We ran HSE06 on r²SCAN+rVV10 geometries on Zn-doped polar orthorhombic ZrO$_{2}$ (Pca2₁) with Zn on 3.12% of cation sites and charge-compensating vacancies on 1.56% of O sites ((001) layer under equibiaxial strain of 0%, one Zr$_{31}$ZnO$_{63}$ special quasi-random cell, domain-wall-free switching with interchange of spacer and polar sublayers) and found that its calculated energy band gap (at the transition state) is 5.32 eV.
We ran PBEsol on diffusion of the Ru self-interstitial along the coincidence interface of RuAl(110) with N-terminated TiN(111) (commensurate 13:21 interface supercell, rotated 11.3°, TiN strained 1.7%/-1.2%) (remark: the same calculation in r2SCAN missed its lab check; an idealized interface; metastable, as the host can rebuild around the defect) and found that its segregation energy relative to the same defect in bulk RuAl (negative = favourable) is -1.86 eV.
We ran optB88-vdW on rev-vdW-DF2 geometries on an ordered monolayer of the thiol C6H5F9S (R-SH → RS* + ½ H2, R = 1H,1H,2H,2H-perfluorohexyl) on clean RuAl(110) surface (surface density 2.28 molecules per nm², 2 in each cell) (remark: not checked against measurements; r2SCAN+rVV10's magnetism here may be an artefact) and found that its energy of reaction per attached molecule starting from the unfunctionalised substrate and the gas (negative if downhill) is -2.68 eV.
We ran r²SCAN-D4//ωB97X-D3(BJ) on the gas-phase oxidative addition TaHCp2 + H2O → TaH2Cp2(OH) (remark: the same calculation in ωB97M-V missed its lab check on transition metals' reaction enthalpies; strong spin-orbit coupling is left out; the path may end in a higher isomer of the product) and found that its enthalpy of reaction at 298 K is -134.6 kJ/mol.
When the reaction W-O + H2S → W-SH + H-O of one molecule with one W-O bond in WO$_{3}$ (amorphous) (at a typical W–O–W linkage of 109°, breaking bond 1.93 Å, target W bonded to 6 O, leaving O to 2 W) is calculated with rev-vdW-DF2 on r²SCAN+rVV10 geometries (remark: not checked against measurements; a learned potential made the glass; its cells are open ones, with large voids; the search is unsure in glasses with a metal), the pre-reaction complex (PRC) formation energy from the free gas molecule and the empty glass host is -0.46 eV.
When Ti on Hf's site next to a vacancy of O in HfO2 in Pca21 (charge -1, spin 1/2, on the O site with 4 Hf at a mean 2.18 Å, about C1 symmetry, nucleus: Hf with 6 O at 2.04 to 2.21 Å, 3.35 Å from the atom with the most spin) is calculated with HSE06 (remark: hardly checked against measurements for such a metal; the electron may be partly the host's own; the isotropic part lacks core polarization), the ¹⁷⁷Hf isotropic hyperfine parameter a$_{iso}$ is -3.92 MHz and the ¹⁷⁷Hf anisotropic hyperfine parameter b (A∥ = a + 2b) is 0.76 MHz.
When a recoiling N atom in BN (hexagonal BN structure, bonded to 3 B, 192-atom cell at 0 K, at r2SCAN+rVV10's lattice, kicked about 3° off [10-10], 57° from pointing at a bonded neighbour, on a line that passes 0.1 Å from the B atom 2.9 Å ahead, one trajectory after a recoil of 32.6 eV) is calculated with RPBE on r²SCAN geometries (remark: not checked against measurements), the excess energy of the relaxed damaged cell over the undamaged cell is 9.46 eV.
When the gas-phase protolysis MoH2(EtCp)2 + HCl → MoH(EtCp)2Cl + H2 is calculated with ωB97M-V//ωB97X-D3(BJ) (remark: this method missed its lab check on transition metals' reaction enthalpies), the enthalpy of reaction at 298 K is -53.8 kJ/mol, the ΔG$_{rxn}$ (100 °C, 1 bar) is -42.7 kJ/mol, the ΔG$_{rxn}$ (200 °C, 1 bar) is -39.9 kJ/mol, the ΔG$_{rxn}$ (300 °C, 1 bar) is -37.2 kJ/mol and the ΔG$_{rxn}$ (400 °C, 1 bar) is -34.7 kJ/mol.
When Co on La's site in hexagonal La2O3 in P-3m1 (net spin 3 μB at charge -1 and 2 μB at charge -2, in a metastable form at charge -1) is calculated with HISS (remark: it has rearranged away from the named sites), the generalized coordinate change ΔQ, charge states -1/-2 is 4.19 amu^½ Å and the max. atomic displacement, -1/-2 is 0.37 Å.
When SiH$_{3}$OC(CH$_{3}$)(CHC(CH$_{3}$)(O))* on Ir(100) is calculated with optB88-vdW//rev-vdW-DF2 (remark: the same calculation in rev-vdW-DF2 missed its lab check; a lower, chelated state may have been missed), the energy of adsorption (negative = exothermic) is -2.08 eV and the formation energy relative to CH$_{4}$(g), H$_{2}$O(g), SiH$_{4}$(g) and H$_{2}$(g) is 2.92 eV.
When a Si atom (in C4H13N2OSi; bonded to O and 2 N, and to O of the surface) of the adsorbed product of the step O-SiH(NMe2)2* + H2O2 → O-Si(NMe2)2(OH)* + H2O (earlier: SiH(NMe2)3 binds at O-H and loses NMe2 as HNMe2) on α-cristobalite SiO2(101) with 4.9 single silanols per nm² (coverage 0.61 per nm²) is calculated with r²SCAN on r²SCAN+rVV10 geometries (remark: the product may have lower forms), the Bader charge on Si in the ground state is 3.15 e, the Q$_{Bader}$ of Si (final state, incl. core-hole charge) is 3.27 e and the adsorbate Bader electron gain in the core-hole state (overstates charge transfer) is 0.20.
We ran LAK on r²SCAN geometries on a Ga atom (bonded to 4 O; 3.06 Å from the defect) at two interstitial H from a split H2 (charge 0; as one H on metal and a hydroxyl; the metals nearest to either H are In at 1.9 Å, In at 2.0 Å, In at 2.5 Å, In at 2.6 Å and In at 2.7 Å) in amorphous In-Ga-Zn oxide (In:Ga:Zn = 10:1:1) (remark: such values missed their lab check; a learned potential made the glass) and found that its ⁷¹Ga quadrupole coupling C_Q (eQV_zz/h) is 13.7 MHz.
We ran PBE0-D3(BJ)//ωB97X-D3(BJ) on the protolysis WOF$_{4}$ + (CH$_{3}$)$_{3}$CNH$_{2}$ → WO((CH$_{3}$)$_{3}$CNH)F$_{3}$ + HF (gas phase) (remark: the same calculation in ωB97M-V missed its lab check on transition metals' reaction enthalpies) and found that its enthalpy of reaction at 298 K is 18.5 kJ/mol.
When Ge–Ge bond breaking in Ge(OGeH$_{3}$)(GeH$_{3}$)$_{2}$–GeH$_{3}$ by OH⁻ in aqueous medium, a molecular model of germanium covered by its native oxide (adduct-free direct pathway, 1 M etchant, 3 added explicit waters) is calculated with ωB97M-V/C-PCM//B3LYP-D4 (remark: this method missed its lab check; the change with temperature is unreliable; ωB97M-V's barriers for Ge and SiGe are far above those from measured etch rates), the log10 k (Eyring, per bond, k in s⁻¹, 80 °C, 1 M etchant) is 0.0.
We ran LAK on r²SCAN geometries on a Zn atom (bonded to 4 O; to 5 O without the defect; 3.41 Å from the defect) at interstitial H (charge -1; as H on metal; nearest metals Zn at 1.5 Å, Zn at 1.8 Å, Zn at 1.9 Å, Zn at 2.9 Å and Zn at 3.4 Å) in a-InGaZnO (In:Ga:Zn = 2:1:3) (remark: such values missed their lab check; a learned potential made the glass; usually not the lowest form at this charge; includes a lasting rearrangement of the glass; the sign means little, as η is near 1) and found that its ⁶⁷Zn NMR quadrupolar coupling parameter C_Q is 30.7 MHz.
We ran HSE06 on interstitial oxygen near the interface between amorphous HfO$_{2}$ and the underlying amorphous Al$_{2}$O$_{3}$ (interface 1, depth 4.9 Å into a-Al$_{2}$O$_{3}$, CN(Al) = 2 and CN(O) = 1 for charge 0, CN(Al) = 3 for charge -2) (remark: one site in one model; the defect moves or rebonds away from this site; not converged with the cell's size; its depth differs with its charge; this method missed its lab check) and found that its effective U for charge state -1 is -0.53 eV.